[PBEsol] CdAt₂ (space group #122) (remark: without LO-TO splitting): highest-frequency Γ mode without LO–TO splitting = 131 1/cm
[r2SCAN] CaZnSe2 (space group I-42d) (remark: without LO-TO splitting): highest-frequency Γ mode without LO–TO splitting = 228 1/cm
[MACE-MPA-0 (machine-learned potential)] Tl₂PbMo₂O₈ (thallium lead molybdenum oxide) (space group #166) (remark: without LO-TO splitting): highest-frequency Γ mode without LO–TO splitting = 855 1/cm
[SevenNet-l3i5 (machine-learned potential)] Ca-Ga-Pb compound CaGaPb (space group #194) (remark: without LO-TO splitting): highest-frequency Γ mode without LO–TO splitting = 177 1/cm
[PBEsol] Fe₃IrN (iron iridium nitride) (space group #221) (remark: without LO-TO splitting): highest-frequency Γ mode without LO–TO splitting = 586 1/cm
[SevenNet-0 (machine-learned potential)] Co-Ni compound CoNi₇ (space group #225) (remark: without LO-TO splitting): highest-frequency Γ mode without LO–TO splitting = 320 1/cm
[PET-OMat-S (machine-learned potential)] Ti₇Ga₂O₆ (titanium gallium oxide) (space group #12) (remark: without LO-TO splitting): highest-frequency Γ mode without LO–TO splitting = 621 1/cm
[PBEsol] HfNiSi₃ (hafnium nickel silicide) (space group #65) (remark: without LO-TO splitting): highest-frequency Γ mode without LO–TO splitting = 524 1/cm
[PET-MAD-S 1.6+D3(BJ) (machine-learned potential)] Na₂AgF₃ (sodium silver fluoride) (space group #164) (remark: without LO-TO splitting): highest-frequency Γ mode without LO–TO splitting = 384 1/cm
[PBEsol] B6P (space group R-3m) (remark: without LO-TO splitting): highest-frequency Γ mode without LO–TO splitting = 1057 1/cm
[PET-OMat-S (machine-learned potential)] Mn2CoPd (space group P4/mmm) (remark: without LO-TO splitting): highest-frequency Γ mode without LO–TO splitting = 261 1/cm
[PET-OMat-S (machine-learned potential)] Fe₂IrB₃ (iron iridium boride) (space group #155) (remark: without LO-TO splitting): highest-frequency Γ mode without LO–TO splitting = 645 1/cm